Calculated properties

When HfTiZr2O8 [P-42m] (-2% uniaxial strain along [001]) is calculated with PET-OMAD-S (machine-learned potential), the average volume per atom is 11 Å³ per atom.